First-principles data

RPA@r2SCAN predicts that monoclinic LaYRh$_{2}$ (Pm) has an excess enthalpy over a mechanical mixture of Cmcm LaRh and Cmcm YRh of 11.56 meV per atom.

DFT-r2SCAN predicts that orthorhombic RhGaS (Pmn2$_{1}$) (remark: doubtful) has a hole conductivity effective mass (directional harmonic mean) of 0.443 m0.

vdW-DF3-opt2 predicts that hexagonal Pt$_{2}$B (P6$_{3}$/mmc) has a DOS near E$_{F}$ (about ±0.2 eV) of 0.574 states/eV per atom.

HISS predicts that La2Cu2SbP (P-6m2) (on the lattice of La2Pt2SbP) has a DOS near E$_{F}$ (about ±0.2 eV) of 0.735 states/eV per atom.

PET-OMat-S (machine-learned potential) gives orthorhombic MgCd$_{2}$Se$_{2}$Te (Imm2) an E$_{form}$ of -0.74 eV per atom.

BEEF-vdW predicts that tetragonal HfCuAg (I4mm) (fixed HfAuAg cell) has a DOS near E$_{F}$ (about ±0.2 eV) of 0.611 states/eV per atom, an average Fermi velocity of 2.527 10⁵ m/s, a free-carrier plasma energy averaged over all directions of 2.662 eV, an intraband plasma frequency ω$_{p}$ (E ∥ ab) of 2.811 eV, a free-carrier plasma energy in the c direction of 2.335 eV and an orientationally averaged ρλ figure of merit of 22.16 10⁻¹⁶ Ω m².

DFT-r2SCAN gives rhombohedral Mg$_{3}$MoO$_{6}$ (R3) (remark: without LO-TO splitting) a highest phonon wavenumber at q = 0 (without LO–TO splitting) of 791 cm^-1.

DFT (LDA) gives orthorhombic Sc$_{3}$Se$_{2}$S (Immm) (under uniaxial strain of +2% in the [001] direction, other dimensions fixed) a DOS near E$_{F}$ (about ±0.2 eV) of 0.510 states/eV per atom, a strain-induced change in total energy of 3.499 meV per atom and a uniaxial stress (tension positive) of 2.955 GPa.

MEAM (force field) gives B2 CoFe (+2.4% (110) biaxial strain, out-of-plane dimension fixed) a lowest zone-center optical phonon frequency (negative if imaginary) of 245.8 cm^-1.

HLE17 predicts that orthorhombic SrPb$_{3}$Te$_{4}$ (Cmmm) (remark: doubtful) has an electron band mass of 0.19 m0.

DFT-r2SCAN predicts that NbTaCN (P31m) has an atomic volume of 11.8 Å³/atom.

WC gives alpha-PbO2-type MgF$_{2}$ (remark: doubtful: it includes the strain energy of another functional's geometry) a ΔE relative to the rutile structure of 7.21 meV per atom.

DFT-PBEsol gives RbK₃O₂ (P4̄m2, No. 115) (remark: without LO-TO splitting) a highest phonon wavenumber at q = 0 (without LO–TO splitting) of 296 cm^-1.

DFT-HSE06 predicts that VWCN (P3m1) (+1.6% uniaxial strain along [11-20], other dimensions held) has a DOS near E$_{F}$ (about ±0.2 eV) of 0.086 states/eV per atom.

DFT-PBEsol gives rhombohedral Ca$_{2}$LaBiO$_{6}$ (R$\bar{3}$) an atomic volume of 15.2 Å³/atom.

DFT-PBEsol gives tetragonal Na$_{2}$InGaSe$_{4}$ (I$\bar{4}$) a calculated minimum direct band gap of 1.558 eV.

DFT (LDA) gives NbS (P-6m2) a DOS near E$_{F}$ (about ±0.4 eV) of 0.621 states/eV per atom.

DFT-r2SCAN predicts that SrPb3S4 (R-3m) (+1% uniaxial strain along [1-100], other dimensions held) (remark: doubtful) has a one-third of the trace of the high-frequency dielectric tensor of 9.076 and an isotropically averaged refractive index n(λ → ∞) of 3.013.

DFT-HSE06 predicts that AgCd2GaSe4 (I-4) has a calculated energy band gap of 1.28 eV. Experimentally, AgCd2GaSe4 (phase not stated) has a band gap of 1.7 eV (293 K, approximate value).

PET-OMAD-S (machine-learned potential) predicts that orthorhombic SiC (I2$_{1}$2$_{1}$2$_{1}$) (+0.5% isotropic strain within the (001) plane) has a strain-induced change in total energy of 0.520 meV per atom and a direction-averaged in-plane stress σ$_{ip}$ (positive for tension) of 1.514 GPa.

SOGGA predicts that B20 RuGe (P213) (-3% uniaxial strain along [001]) has a strain-induced change in total energy of 7.857 meV per atom and a uniaxial stress (tension positive) of -6.028 GPa.

DFT-PBEsol gives tetragonal Sc$_{6}$Ru$_{2}$Li$_{3}$Ag (I4mm) a compression modulus of 51 GPa.

DFT-PBEsol gives KRb₃Pd₂H₄ (Amm2) (-0.8% uniaxial strain parallel to [010]) a lowest zone-center optical phonon frequency (negative if imaginary) of 35.87 cm^-1.

DFT-r2SCAN predicts that Hf3NbCN3 (Immm) has an electron-phonon coupling constant λ of 0.975 and an electronic MFP λ$_{e}$ (T = 300 K) of 3.860 nm.